r²SCAN predicts that Na2YO(PO4) (P4/nmm) has a mass per unit volume of 3.53 g/cm^3, an energy relative to the most stable decomposition products of 56 meV atom⁻¹ and a cohesive energy Ec of 5.45 eV/atom.

r²SCAN predicts that SrTiF6 (Fm-3m) has a mass per unit volume of 2.63 g/cm^3, an energy relative to the most stable decomposition products of 14 meV atom⁻¹ and a cohesive energy Ec of 5.38 eV/atom.